compound, space group, system, functional, remark, energy of formation for net charge +3 with the electron chemical potential at the VBM [eV], energy of formation for net charge +2 with the electron chemical potential at the VBM [eV], energy of formation for net charge +1 with the electron chemical potential at the VBM [eV], energy of formation for net charge -1 with the electron chemical potential at the VBM [eV], energy of formation for net charge -2 with the electron chemical potential at the VBM [eV], energy of formation for net charge -3 with the electron chemical potential at the VBM [eV]
Al3BC3, "P6_3cm, hexagonal", "vacancy on the Al sublattice, 6c site (0.35, 0, 0.89), most favorable growth conditions for this defect", r2SCAN with HSE06 band edges, further charges may be stable, 3.75, 4.54, 6.00, 6.46, 7.60, 9.19